formula; symmetry; case; measured; functional; remark; result
SrCo₂As₂; I4/mmm; (0 0 1) facet, a half-occupied layer of Sr termination above As; -; r2SCAN meta-GGA; -; mean in-plane tensile surface stress 0.8 N/m
beta-Mn2V2O7; C2/m; (010) surface, ending in Mn over 2 O, from the bulk band edges; Mn2V2O7 (phase not stated): electron affinity 3.9 eV (intrinsically n-doped film, UPS and optical gap); HSE06 hybrid DFT; -; electron affinity χ 4.08 eV
ZnPtF₆; R-3; -; density 6.31 g/cm³ (LiSbF6 type, powder); r2SCAN meta-GGA; -; "hull distance 0.0 meV atom⁻¹; cohesion energy 3.51 eV per atom; theoretical density 6.32 g/cc; formation enthalpy with spin-orbit coupling -1.976 eV per atom"
monoclinic hafnium dioxide; -; Hᵢ-Y_Hf; -; HSE06 hybrid DFT; -; "metastable (0/-) defect level above the top of the valence band 5.58 eV; metastable (0/-) defect level below the bottom of the conduction band 0.11 eV; metastable (-/2-) defect level above the top of the valence band 3.01 eV; metastable (-/2-) defect level below the bottom of the conduction band 2.67 eV"
Bi2Mg4O9; P-3c1; Mg vacancy, site 4d at 1/3 2/3 0.31; -; r2SCAN with HSE06 band edges; further charges may be stable; "(-/2-) defect level above the top of the valence band 1.69 eV; (-/2-) defect level below the bottom of the conduction band 1.16 eV"
La₃AgGeS₇; P6₃; (10-10) facet, S termination above S and La, from the bulk band edges; -; HSE06 hybrid DFT; -; IP 6.28 eV
zinc-blende GeSi; -; V_Ge, in the growth that favours it most; -; r2SCAN with HSE06 band edges; -; defect formation enthalpy with the Fermi energy at midgap 3.18 eV
AuPS₄; P-1; Br_S, site 2i at 0.33 0.97 0.83, in the growth that favours it most; -; r2SCAN+rVV10 with HSE06 band edges; -; defect formation enthalpy with the Fermi energy at midgap 1.51 eV
cubic scandium(III) oxide; Ia-3; Hᵢ-N_O; -; HSE06 hybrid DFT; N_O–H_i(+5) may not be converged; "metastable (5+/4+) defect level above the top of the valence band 1.24 eV; metastable (5+/4+) defect level below the bottom of the conduction band 4.45 eV"
titanium(IV) oxide(B); C2/m; Oᵢ, in the growth that favours it most; -; r2SCAN with HSE06 band edges; -; defect formation enthalpy with the Fermi energy at midgap 2.40 eV
3R-MoSe2; R3m; Mo vacancy, in the growth that favours it most; -; r2SCAN+rVV10 with HSE06 band edges; -; "ΔEf(q = +2) with the Fermi energy at the VBM 3.88 eV; ΔEf(q = +1) with the Fermi energy at the VBM 3.61 eV; ΔEf(q = 0) with the Fermi energy at the VBM 3.67 eV; ΔEf(q = -1) with the Fermi energy at the VBM 4.10 eV; ΔEf(q = -2) with the Fermi energy at the VBM 4.94 eV; ΔEf(q = -3) with the Fermi energy at the VBM 6.17 eV"
beta-gallia; -; Liᵢ-Al_Ga; -; HSE06 hybrid DFT; -; M_tot (q = +1) 0 μ_B
GaCrTeO6; P42nm; (100) surface, ending in 3 O over GaCrTe, from the bulk band edges; -; HSE06 hybrid DFT; -; electron affinity χ 5.45 eV
K5AuP2; P63/mmc; (10-10) surface, ending in half a plane of K over K3AuP2, from the bulk band edges; -; HSE06 hybrid DFT; -; IP 1.98 eV
wurtzite zinc monoxide; P6₃mc; Zn-vacancy-assisted migration of Zn-site Na, 3- charge state; -; r2SCAN meta-GGA; The guest and the vacancy have formal charges of one sign, so they may repel, and be kept together only by the definition; "2D migration barrier in the (0 0 1) plane 1.18 eV; highest solute-jump saddle-point energy Esp 0.55 eV; upper limit of the migration energy for three-dimensional diffusion 1.22 eV"
TlNdS₂; R-3m; V_Tl; -; HSE06 hybrid DFT; 4f levels left out; "(0/-) defect level above the top of the valence band 0.00 eV; (0/-) defect level below the bottom of the conduction band 2.16 eV"
Ca₅Au₂; C2/c; (1 0 0) facet, Ca termination above Au; -; r2SCAN meta-GGA; -; specific surface energy 0.57 J/m²
Te₃SeO₈; P-1; (1 0 0) facet, O termination above O and Te; -; r2SCAN+rVV10; -; specific surface energy 0.59 J/m²
PZT 25/75 (Pb₄ZrTi₃O₁₂); I4mm; Pb_Zr; -; r2SCAN with HSE06 band edges; -; "E_ZPL (hole capture, initial charge -2) 1.68 eV; E_rel (h⁺ capture at q = -2) 0.80 eV; average phonon energy ⟨ħω⟩ for hole trapping at a defect of charge -2 70 meV; lower bound on the Huang–Rhys factor S for hole capture in charge state -2 11.3; classical hole capture barrier (q = -2) 0.24 eV; PL band maximum ħω_max for radiative capture of a VBM hole in charge state -2 0.88 eV"
3R-AgNiO2; R-3m; -; -; r2SCAN meta-GGA; -; magnetic moment 0.25 Bohr magnetons per atom
Mg0.875Cu0.125WO4; P2/c; random alloy; -; HSE06 hybrid DFT; -; calculated energy gap 3.39 eV
Mg₂Ga₂SeS₄; P-3m1; S_Se, in the growth that favours it most; -; r2SCAN+rVV10 with HSE06 band edges; Its formation energy is below zero at every Fermi level, so either the crystal takes up this defect in bulk, or a competing phase that would limit it isn't listed; defect formation enthalpy with the Fermi energy at midgap -0.27 eV
KBiSe2; R-3m; (10-11) surface, ending in half a plane of K over Se, from the bulk band edges; -; HSE06 hybrid DFT; -; electron affinity χ 2.91 eV
SrGa2O4; P21/c; neutral O vacancy, site 4e at 0.45 0.14 0.47, O-rich; -; r2SCAN meta-GGA; -; "formation energy before geometry optimization 4.81 eV; change in total magnetic moment 0.0 μ_B"
CoNi₃Si₄; P2₁/m; single antimony impurity atom; -; r2SCAN meta-GGA; it replaces Si; "enthalpy of solution at saturation 1.22 eV; ΔV on adding the solute 9.5 Å³ per solute atom"
bismuth triselenide (Bi₂Se₃); P2₁/m; (1 0 1) facet, Bi₂Se₃ termination above Bi₂Se₃; -; r2SCAN+rVV10; -; "occupied surface-state energy relative to the VBM 0.13 eV; mean in-plane tensile surface stress -0.1 N/m"
monoclinic zirconium oxide; P2₁/c; V_O-C_O; -; HSE06 hybrid DFT; "C_O–v_O(+8) is lower with its parts further apart; the host may rearrange around C_O–v_O(+8); C_O–v_O(+8) may not be converged; C_O(+6) may not be converged"; Eb (Fermi level at the host's own trapped hole's level, isolated defects minus complex) -2.09 eV
orthorhombic RbLiHfS3; Cmcm; Li-on-Rb antisite, in the growth limit that most favours this defect; -; r2SCAN with HSE06 band edges; -; "ΔEf(q = +2) with the Fermi energy at the VBM 0.78 eV; ΔEf(q = +1) with the Fermi energy at the VBM 0.55 eV; ΔEf(q = 0) with the Fermi energy at the VBM 0.75 eV"
4H-carborundum; -; Si_C-N_C; -; HSE06 hybrid DFT; -; "metastable (+/0) defect level above the top of the valence band 3.14 eV; metastable (+/0) defect level below the bottom of the conduction band 0.00 eV; metastable (0/-) defect level above the top of the valence band 3.07 eV; metastable (0/-) defect level below the bottom of the conduction band 0.07 eV"
yttrium hafnate pyrochlore; -; (2 1 1) facet, a half-occupied layer of YHfO termination above O; -; r2SCAN meta-GGA; -; "average surface energy of the two slab faces 1.60 J/m²; occupied surface-state energy relative to the VBM 0.59 eV; E_CBM − ESS (lowest unoccupied surface state) 1.44 eV; average tensile surface stress (τ11 + τ22)/2 0.9 N/m"
Y₂MoO₃(SeO₃)₃; P-1; C_O, site 2i at 0.08 0.6 0.38, in the growth that favours it most; -; r2SCAN with HSE06 band edges; further charges may be stable; "ΔEf(q = +4) with the Fermi energy at the VBM -1.70 eV; ΔEf(q = +3) with the Fermi energy at the VBM 0.17 eV; ΔEf(q = +2) with the Fermi energy at the VBM 1.83 eV; ΔEf(q = +1) with the Fermi energy at the VBM 4.28 eV; ΔEf(q = 0) with the Fermi energy at the VBM 7.89 eV; ΔEf(q = -1) with the Fermi energy at the VBM 10.28 eV"
Bi(HSeO₃)(SeO₃); Cc; -; -; r2SCAN+rVV10; -; "shortest H–O distance 1.00 angstrom; shortest Se–O distance 1.68 angstrom; shortest Bi–O distance 2.19 angstrom"